Calculated properties

baddeleyite (zirconia), (11-1)-oriented surface, O termination above O and O, from the bulk band edges
functional: DFT-HSE06
ionization energy: 7.83 eV

BaAl2Si2O8 (P-3), (10-10) surface, ending in half a plane of BaO2 over AlSiO, from the bulk band edges
functional: DFT-HSE06
ionization energy: 8.85 eV

Sr4LiB3N6 (Im-3m, cubic), (211)-oriented surface, a half layer of N termination above a half layer of Sr2B2, N, a half layer of N and LiSr2B, from the bulk band edges
functional: DFT-HSE06
ionization energy: 4.49 eV

Mg2B24C (P-4n2, tetragonal), (110)-oriented surface, a half layer of B termination above 2 B, from the bulk band edges
functional: DFT-r2SCAN
ionization energy: 6.55 eV

AuAlS2 (gold aluminum sulfide) (P6_3/mmc, hexagonal), (11-20)-oriented surface, AuAlS2 termination above AuAlS2, from the bulk band edges
functional: DFT-r2SCAN
ionization energy: 6.27 eV

Cd3Hg2SeS4 (I-4m2, tetragonal), (001)-oriented surface, a half layer of Hg termination above S, from the bulk band edges
functional: r²SCAN+rVV10
ionization energy: 5.67 eV

diaboleite (Pb2CuO4H4Cl2), (102)-oriented surface, 2 H termination above Cl, from the bulk band edges
functional: r²SCAN+rVV10
ionization energy: 5.69 eV

Cs2CeCl6 (cesium hexachlorocerate(IV)) (P-3m1, trigonal), (0001)-oriented surface, Cs termination above 3 Cl, from the bulk band edges
functional: DFT-HSE06
ionization energy: 7.78 eV

Sr2PtIrO6 (strontium platinum iridium oxide) (C2/m, monoclinic), (110)-oriented surface, Pt termination above O, from the bulk band edges
functional: DFT-r2SCAN
ionization energy: 4.72 eV

AgInTeS (Cc), (110) surface, ending in Ag over Te, from the bulk band edges
functional: DFT-HSE06
ionization energy: 5.76 eV

Zn2Sn2SbP3 (C2), (001) surface, ending in half a plane of Sb over Zn, from the bulk band edges
functional: DFT-HSE06
ionization energy: 4.72 eV

LiYW2O8 (lithium yttrium tungstate) (P2/c, monoclinic), (010)-oriented surface, 4 O termination above Y, from the bulk band edges
functional: DFT-HSE06
ionization energy: 8.58 eV

Cd3Te2Se (Cc, monoclinic), (010)-oriented surface, Cd termination above Te, from the bulk band edges
functional: r²SCAN+rVV10
ionization energy: 5.62 eV

chalcopyrite CuGaS2 (I-42d), (102) surface, ending in CuGaS2 over CuGaS2, from the bulk band edges
functional: DFT-HSE06
ionization energy: 5.96 eV

low-temperature tetragonal NiLa2O4, (001)-oriented surface, 2 O termination above 2 La, from the bulk band edges
functional: DFT-HSE06
ionization energy: 4.10 eV

Sr2O2F2 (C2/m, monoclinic), (110)-oriented surface, SrF termination above O, from the bulk band edges
functional: DFT-HSE06
ionization energy: 6.39 eV